| compound | symmetry | system | method | remark | result |
|---|---|---|---|---|---|
| Sr2BiSbO6 | R3 | - | DFT-LDA | doubtful: it includes the strain energy of another functional's geometry | mixing energy relative to SrBiO3 and SrSbO3 in the R3 structure -131.9 meV per atom |
| M'-type dysprosium tantalate | - | (010) slab, 5.4 Å film | HSE06 hybrid DFT | not the ground state | magnetic moment per atom 0.83 μB/atom |
| Pd3NiSi4 | Pm | neutral Si-on-Pd antisite (site 3 of 3), 32-atom cell, from the pure elements | HSE06 hybrid DFT | doubtful: it includes the strain energy of another functional's geometry | formation energy 2.92 eV |
| La2MnRh3Sb4 | P-4m2 | neutral Sb-on-Rh antisite (Sb_Rh) (4-fold site), 30-atom cell | rev-vdW-DF2 | - | near-Fermi-level density of states (DOS, window half-width ≈ 0.4 eV) 0.555 states/eV per atom; degree of spin polarisation around EF -22.70 %; total spin magnetic moment of the cell 10.16 Bohr magnetons; highest spin moment of any atom 3.341 Bohr magnetons |